Simulation summary

Compound; Space group; Theory; Result
Cu2WO4; Fmm2; r2SCAN; ε∞ (r2SCAN) 7.60
AsSbTh; P4/nmm, tetragonal; PBE; volume 27 A^3/atom
Tl2PbMo3Se4; P21/m; r2SCAN; formation energy -0.5 eV/atom
GeTi8; P-62m, hexagonal; r2SCAN; volume 17 A^3/atom